DFT results

Compound, Space group, Method, Result, observed
Sc3Ti5N8, R-3m, r2SCAN, rms displacement along one axis at 0 K (Sc) 0.037 Å; rms displacement along one axis at 0 K (Ti) 0.039 Å; rms displacement along one axis at 0 K (N) 0.049 Å, -
beta-ZrSi, Cmcm, r2SCAN, resistivity at 300 K (a) 15 μΩ cm; resistivity at 300 K (b) 14 μΩ cm; resistivity at 300 K (c) 11 μΩ cm, ZrSi (orthorhombic): resistivity 49.4 μΩ cm; ZrSi (phase not stated): resistivity 49.4 μΩ cm (293 K)
MgGe2O5, P-1, r2SCAN, electron Frohlich coupling 1.60; electron polaron binding 122 meV; electron polaron mass 0.46 m_e; hole Frohlich coupling 5.24; hole polaron binding 423 meV; mean longitudinal polar phonon 74 meV, -
FeF3, Fd-3m, r2SCAN+U, net moment 0.0 μB per atom, -
Ta2O5, Pmmn, r2SCAN, highest mode slope 7.3 cm-1/GPa; highest mode Gruneisen parameter 1.55; bulk modulus 214 GPa, -
Cs2AgI3, Pnma, r2SCAN+rVV10, isochoric specific heat at 298 K 0.197 J/(g K), -
Ag2CdSiTe3Se, Cm, r2SCAN and r2SCAN+rVV10, electronic permittivity 8.81; ionic permittivity 2.63; refractive index 2.97; birefringence 0.111; reflectance below the gap 0.246; electronic polarisability 40.6 Å³ per formula unit, -
Cs3Ti2Br9, Cmc2_1, r2SCAN+U+rVV10 and HSE06, highest polar longitudinal frequency 300 cm-1, -